HSE06 on r2SCAN+rVV10 geometries run on Er-doped antipolar orthorhombic Pbca HfO2 with 6.25% Er on the cation sites and 1.56% charge-compensating O vacancies on the O sites, in-plane cell vectors of the polar phase's (111) plane scaled by 0% biaxial strain, own orientation of lowest energy, one special quasi-random Hf30Er2O63 cell (remark: not checked against measurements; 4f levels left out) finished: E_HOMO − E_HOMO(polar Pca2_1 film), anion-aligned = -0.12 eV, CBM position referenced to the CBM of the polar Pca21 film, using anion alignment = 0.43 eV
HSE06 on r2SCAN+rVV10 geometries run on monoclinic (P21/c) HfO2 with Al on 12.5% of the cation sites and compensating vacancies on 3.12% of the O sites, clamped to the polar phase's (001) plane at +2% biaxial strain, in its own lowest orientation, one quasi-random Hf28Al4O62 cell (remark: not checked against measurements; a more distorted form of the stress-free polar phase is lower) finished: E_HOMO − E_HOMO(polar Pca2_1 film), anion-aligned = 0.09 eV, CBM position referenced to the CBM of the polar Pca21 film, using anion alignment = -0.02 eV
HSE06 on r2SCAN+rVV10 geometries run on antipolar orthorhombic (Pbca) ZrO2 with Lu on 6.25% of the cation sites and compensating vacancies on 1.56% of the O sites, clamped to the polar phase's (001) plane at -2% biaxial strain, in its own lowest orientation, one quasi-random Zr30Lu2O63 cell (remark: not checked against measurements) finished: E_HOMO − E_HOMO(polar Pca2_1 film), anion-aligned = -0.16 eV, CBM position referenced to the CBM of the polar Pca21 film, using anion alignment = -0.06 eV
HSE06 on r2SCAN+rVV10 geometries run on orthorhombic Pca2₁ ZrO2, coherent with the (101) plane of the polar phase at -2% biaxial strain, in its own most stable orientation (remark: not checked against measurements) finished: E_HOMO − E_HOMO(polar Pca2_1 film), anion-aligned = 0.00 eV, CBM position referenced to the CBM of the polar Pca21 film, using anion alignment = 0.00 eV